Simulation summary

| Crystal | System | Method | Remark | Result |
|---|---|---|---|---|
| free pair of neutral potassium and niobium atoms | lowest state identified, atoms colliding head-on, vs. initial relative kinetic energy | scalar-relativistic LDA | not checked against measurements | classical turning point at 1000 eV 0.560 Å; classical turning point at 3000 eV 0.3834 Å |
| a-In–Ga–Zn–O with cation ratio In:Ga:Zn = 1:2:1 | Zn atom (neighbours O at 1.93, 1.99, 2.05 and 2.08 Å; nearest metal Ga at 2.88 Å; 2.45 Å from the defect) at interstitial H (charge +1; as a hydroxyl; nearest metals Ga at 2.4 Å, Ga at 2.4 Å, Zn at 2.4 Å, Ga at 2.7 Å and Zn at 2.8 Å) | LAK on r2SCAN geometries | such values missed their lab check; a learned potential made the glass | C_Q (e²qQ/h) of ⁶⁷Zn -18.5 MHz; EFG asymmetry parameter η 0.78 |
| bare Cu(111) surface | reaction [C2H3O2]* + Hf(MeCp)2Me(OMe) → Me* + [C2H3O2]Hf(MeCp)2(OMe)* (Hf(MeCp)2Me(OMe) = methoxo(methyl)bis(methylcyclopentadienyl)hafnium) at a full inhibitor layer of acetic acid (bound by AcOH → C2H3O2* + ½ H2; 6.7 per nm²), less one molecule per cell,, A = 1.48 nm², P = 10 Pa | transition-state theory on rev-vdW-DF2//r2SCAN+rVV10 | not checked against measurements; an unconfirmed saddle; with estimated vibrations | common logarithm of the net per-site reaction rate in s⁻¹ at 150 °C, competition from other reactions ignored -13.7; common logarithm of the net per-site reaction rate in s⁻¹ at 250 °C, competition from other reactions ignored -11.8; common logarithm of the net per-site reaction rate in s⁻¹ at 350 °C, competition from other reactions ignored -10.4 |
| Mo(CO)2⁻ formation through loss of neutral NH3 in DEA to gaseous Mo(CO)2(NH3) | - | PBE0-D3(BJ)//ωB97X-D3(BJ) | not checked against measurements; a ground state's spin is unsure | thermodynamic threshold (T = 0 K) -0.04 eV |
| gaseous PtH(CH3)3 | - | ωB97X-D3(BJ) | a species has a lower, rearranged form | dipole moment 0.55 D |
| O vacancy near the nitrided SiO2/4H-SiC interface (polar faces) | 0.4 Å into the amorphous SiO2 from interface 1, the Si face, (0001), of 4H-SiC against nitrided SiO2, total charge 0, reaction: Si-Si + H2O → Si-OH + H-Si | DFT-HSE06 | one path at one site in one model; may include a change elsewhere in the stack; not checked against measurements | energy barrier from the initial state to the transition state 1.01 eV; reverse activation energy 1.84 eV; energy of reaction (final minus initial state) -0.83 eV |
| gas-phase dissociative ionization e⁻ + CuCp(PH3) → CuCp⁺ + PH3 + 2 e⁻ | - | ωB97M-V//ωB97X-D3(BJ) | not checked against measurements | thermodynamic threshold (T = 0 K) 9.17 eV |
| the reaction SiCl3N(CH3)2* → N(CH3)2* + SiCl3* on Si-terminated IrSi(011) (axes b < a < c) | - | optB88-vdW//rev-vdW-DF2 | not checked against measurements | reaction energy relative to isolated adsorbed species, without coadsorbate interactions -0.95 eV |